DFT results

Crystal & Space group & Method & Interband ε2 (0.5 eV) & Interband ε2 (0.75 eV) & Interband ε2 (1 eV) & Interband ε2 (1.25 eV) & Interband ε2 (1.5 eV) & Interband ε2 (2 eV) \\
\hline
MgNi2Sb & Fm-3m & r2SCAN & 6.7 & 1.8 & 1.9 & 3.0 & 4.8 & 29 \\